Simulation summary

| crystal | symmetry | system | theory | remark | result |
|---|---|---|---|---|---|
| Mg₄ZnO₅ | R3̄m, No. 166 | under biaxial strain of +1.6% in the (0001) plane, other dimensions fixed | MS0 | - | computed lowest direct bandgap 3.848 eV |
| Ti₃Ru₄Cu | Pmmm, No. 47 | lattice parameters set to Ti₃Ru₄Al values | WC | - | electronic density of states near the Fermi level (within about 0.2 eV) 0.721 states/eV per atom |
| rubidium cadmium trichloride (RbCdCl₃) | P6₃/mmc, No. 194 | (101̄0) biaxial strain, ε = -0.75% | PET-OMat-S (machine-learned potential) | without LO-TO splitting | highest Γ-point phonon frequency 243 cm⁻¹ |
| Zr₄W | I4/m, No. 87 | lattice parameters set to Ti₄W values | r²SCAN | - | mean nearest-neighbour distance 2.716 Å; ⟨d_NN⟩ (Zr site, 14-fold coordination) 2.995 Å |
| Nb2S5 | C2/c | - | r2SCAN+D3(BJ) | - | heat of formation -0.95 eV per atom |
| HgBe₃Se₃Te | P3m1, No. 156 | - | HSE | - | lowest ω_opt(Γ) (< 0 if imaginary) 16.57 cm⁻¹ |
| Al₄P₃As | P4̄m2, No. 115 | under uniaxial strain of +1.6% in the [100] direction | revTPSS | - | computed bandgap 1.39 eV |
| LaCuGaAl2 | Imm2 | - | GGA-PBEsol | - | incompressibility 87 GPa |